Computed values

When Nb at the Rh(111)/α-quartz SiO₂(0001) coincidence interface with O-terminated SiO₂ (on the most loosely packed Rh site, 0.81 nm²/solute, 13:4 matched surface cells, rotated 13.9°, SiO₂ strained by -1.5%/-1.5%) is calculated with r2SCAN meta-GGA (remark: not checked against measurements; an idealized interface, with no sites tried inside the SiO2; may depend strongly on the coverage), the segregation energy relative to a substitutional site in bulk Rh (negative = favorable segregation) is -0.53 eV.